Calculated properties

crystal  system  functional  remark  most negative segregation energy among the sites, from the most stable site in bulk Cu (negative = attractive) [eV]
Cl at the Σ9 (111)/(-1-15)[1-10] asymmetric tilt grain boundary in fcc Cu  areal solute density 1.0 atoms/nm²  RPBE  the same calculation in r2SCAN missed its lab check; a lower structure may exist  -0.62